Simulation summary

Compound	Space group	Case	Functional	Result
TiVO4	P-421m	-2% uniaxial strain along [001]	GGA-PBEsol	average transverse strain 0.627 %
Cd4HgS2Te3	Cm	-	GGA-PBE	distance from mercury to the closest atom in its first coordination shell 2.671 Å; maximum distance from Hg to its first-shell neighbors 2.863 Å